Calculated properties

amorphous InGaZnO4, Zn atom (bonded to 4 O; 3.66 Å from the defect) at interstitial H (charge +1; as a hydroxyl; nearest metals In at 2.6 Å, In at 2.6 Å, In at 2.8 Å, Ga at 3.3 Å and In at 3.3 Å); HSE06 on r²SCAN geometries (remark: such values missed their lab check; a learned potential made the glass); ⁶⁷Zn C_Q: -31.3 MHz